CaPb2O2Cl2, neutral Cl vacancy defect in a sheet, simulation box of 35 atoms by r2SCAN+rVV10 (remark: doubtful) → ionization energy 3.9 eV
Mn2TiSe4(010) surface in Cm, No. 8, film thickness 5.2 Å by HISS → ionization energy 6.2 eV
AuGaSe2(101) surface in P4_2/m, No. 84, film thickness 4.4 Å by r²SCAN → ionization energy 5.7 eV
CsClF2(100) surface in C2/m, No. 12, film thickness 12.5 Å by TASK → ionization energy 7.2 eV